DFT results

## beryllium-doped wurtzite ZnO (8.33% of cation sites), (0001) film at -2% biaxial strain, one quasi-random Zn44Be4O48 cell
r²SCAN+rVV10 results
remark: not checked against measurements
electromechanical coupling coefficient k_t²: 4.7 %

## Li and P co-doped wurtzite GaN (12.5% and 12.5% of cation sites, respectively), stress-free, one quasi-random Ga36Li6P6N48 cell
DFT-PBEsol results
remark: not checked against measurements
electromechanical coupling coefficient k_t²: 0.3 %

## boron-doped wurtzite GaN (16.7% of cation sites), (0001) film at +3% biaxial strain, one quasi-random Ga40B8N48 cell
DFT-PBEsol results
remark: not checked against measurements
electromechanical coupling coefficient k_t²: 3.1 %

## Zn and Hf co-doped wurtzite GaN (8.33% and 8.33% of cation sites, respectively), (0001) film at 0% biaxial strain, one quasi-random Ga40Zn4Hf4N48 cell
DFT (LDA) results
remark: not checked against measurements
electromechanical coupling coefficient k_t²: 3.8 %

## Na and In co-doped wurtzite ZnO (4.17% and 4.17% of cation sites, respectively), stress-free, one quasi-random Zn44Na2In2O48 cell
DFT-PBEsol results
remark: not checked against measurements
electromechanical coupling coefficient k_t²: 8.3 %

## yttrium-doped wurtzite Ga0.75Sc0.25N (12.5% of cation sites), stress-free, one quasi-random Ga30Sc12Y6N48 cell
r²SCAN+rVV10 results
remark: not checked against measurements
electromechanical coupling coefficient k_t²: 15.8 %

## lanthanum-doped wurtzite Al0.67Sc0.33N (8.33% of cation sites), (0001) film at -1% biaxial strain, one quasi-random Al28Sc16La4N48 cell
DFT (r2SCAN) results
remark: the same calculation in r2SCAN+rVV10 missed its lab check
electromechanical coupling coefficient k_t²: 12.9 %

## zinc-doped wurtzite BeO (50% of cation sites), stress-free, one quasi-random Be24Zn24O48 cell
hybrid DFT (HSE06) results
remark: not checked against measurements
electromechanical coupling coefficient k_t²: 4.4 %

## lutetium-doped wurtzite Al0.75Sc0.25N (12.5% of cation sites), stress-free, one quasi-random Al30Sc12Lu6N48 cell
r²SCAN+rVV10 results
remark: this method missed its lab check
electromechanical coupling coefficient k_t²: 22.3 %

## Na and Sc co-doped wurtzite ZnO (4.17% and 4.17% of cation sites, respectively), stress-free, one quasi-random Zn44Na2Sc2O48 cell
r²SCAN+rVV10 results
remark: not checked against measurements
electromechanical coupling coefficient k_t²: 11.0 %

## scandium-doped wurtzite AlN (45.8% of cation sites), stress-free, one quasi-random Al26Sc22N48 cell
DFT-PBEsol results
remark: the same calculation in r2SCAN+rVV10 missed its lab check; functionals disagree widely
electromechanical coupling coefficient k_t²: 47.9 %

## strontium-doped wurtzite ZnO (8.33% of cation sites), stress-free, one quasi-random Zn44Sr4O48 cell
r²SCAN+rVV10 results
remark: not checked against measurements
electromechanical coupling coefficient k_t²: 10.1 %

## gadolinium-doped wurtzite GaN (16.7% of cation sites), (0001) film at -2% biaxial strain, one quasi-random Ga40Gd8N48 cell
DFT (r2SCAN) results
remark: not checked against measurements
electromechanical coupling coefficient k_t²: 1.4 %

## Ca and Si co-doped wurtzite AlN (16.7% and 16.7% of cation sites, respectively), (0001) film at +1% biaxial strain, one quasi-random Al32Ca8Si8N48 cell
DFT-PBEsol results
remark: the same calculation in r2SCAN+rVV10 missed its lab check
electromechanical coupling coefficient k_t²: 6.9 %

## Mg and Ti co-doped wurtzite Al0.67Sc0.33N (8.33% and 8.33% of cation sites, respectively), stress-free, one quasi-random Al24Sc16Ti4Mg4N48 cell
DFT (r2SCAN) results
remark: the same calculation in r2SCAN+rVV10 missed its lab check; functionals disagree widely
electromechanical coupling coefficient k_t²: 31.1 %

## boron-doped wurtzite AlN (25% of cation sites), stress-free, one quasi-random Al36B12N48 cell
DFT (LDA) results
remark: the same calculation in r2SCAN+rVV10 missed its lab check
electromechanical coupling coefficient k_t²: 2.9 %

## Zn and Hf co-doped wurtzite Al0.75Sc0.25N (4.17% and 4.17% of cation sites, respectively), stress-free, one quasi-random Al32Sc12Hf2Zn2N48 cell
r²SCAN+rVV10 results
remark: this method missed its lab check
electromechanical coupling coefficient k_t²: 17.4 %

## boron-doped wurtzite Al0.67Sc0.33N (8.33% of cation sites), (0001) film at +2% biaxial strain, one quasi-random Al28Sc16B4N48 cell
DFT (LDA) results
remark: the same calculation in r2SCAN+rVV10 missed its lab check
electromechanical coupling coefficient k_t²: 34.6 %

## wurtzite AlN with Mg on 8.33% of the cation sites and Hf on 8.33% of the cation sites, (0001) film at -3% biaxial strain, one quasi-random Al40Mg4Hf4N48 cell
r²SCAN+rVV10 results
remark: this method missed its lab check
electromechanical coupling coefficient k_t²: 4.7 %

## wurtzite AlN with Ca on 16.7% of the cation sites and Ti on 16.7% of the cation sites, (0001) film at +3% biaxial strain, one quasi-random Al32Ca8Ti8N48 cell
r²SCAN+rVV10 results
remark: this method missed its lab check
electromechanical coupling coefficient k_t²: 18.2 %

## gadolinium-doped wurtzite AlN (16.7% of cation sites), stress-free, one quasi-random Al40Gd8N48 cell
r²SCAN+rVV10 results
remark: this method missed its lab check
electromechanical coupling coefficient k_t²: 7.6 %

## wurtzite AlN with Sc on 8.33% of the cation sites, stress-free, one quasi-random Al44Sc4N48 cell
DFT (r2SCAN) results
remark: the same calculation in r2SCAN+rVV10 missed its lab check
electromechanical coupling coefficient k_t²: 8.9 %

## wurtzite Al0.75Sc0.25N with Si on 6.25% of the cation sites and compensating vacancies on 2.08% of the cation sites, (0001) film at +3% biaxial strain, one quasi-random Al32Sc12Si3N48 cell
DFT-PBEsol results
remark: the same calculation in r2SCAN+rVV10 missed its lab check; functionals disagree widely
electromechanical coupling coefficient k_t²: 48.7 %

## wurtzite Al0.75Sc0.25N with Ca on 8.33% of the cation sites and Hf on 8.33% of the cation sites, stress-free, one quasi-random Al28Sc12Hf4Ca4N48 cell
DFT (r2SCAN) results
remark: the same calculation in r2SCAN+rVV10 missed its lab check
electromechanical coupling coefficient k_t²: 20.8 %